{"formula": "tetragonal Ag₇Cu₃", "sg": "#99", "xc": "optPBE-vdW", "remark": "doubtful: it includes the strain energy of another functional's geometry", "energy of formation [eV/atom]": 0.1}